DFT results

MgAc2O4(100) surface [No. 139], 3.9 Å thick film by r²SCAN => surface energy 0.96 J/m²
chromium monogermanide(10-10) surface [No. 191], 14.3 Å thick film by HSE06 (remark: doubtful: it includes the strain energy of another functional's geometry) => surface energy 1.85 J/m²